Simulation summary

BiNaS2 (R-3m) by r²SCAN => enthalpy of formation -0.9 eV per atom
Mn6YAs4 (P-6m2) by r²SCAN => enthalpy of formation -0.6 eV per atom
RbAcVS4 (P21/m) by r²SCAN+rVV10 => enthalpy of formation -1.7 eV per atom
CaIr2Ge4 (Pnma) by r²SCAN => enthalpy of formation -0.5 eV per atom
C16H16O14U (P-1) by r²SCAN+rVV10 => enthalpy of formation -0.8 eV per atom
BaMg2RhIn (P4/mmm) by r²SCAN => enthalpy of formation -0.4 eV per atom
CuHgMnSnSe4 (I-4) by r²SCAN+rVV10 => enthalpy of formation -0.4 eV per atom
RhCmO3 (Pnma) by r²SCAN => enthalpy of formation -2.3 eV per atom
SnSr3Br4F4 (P4mm) by r²SCAN => enthalpy of formation -2.9 eV per atom
AgLi6Br8 (Fm-3m) by r²SCAN => enthalpy of formation -1.4 eV per atom
Pd4YP2 (Cmmm) by r²SCAN => enthalpy of formation -0.9 eV per atom
C16H14N2O4 (P-1) by r²SCAN+rVV10 => enthalpy of formation -0.2 eV per atom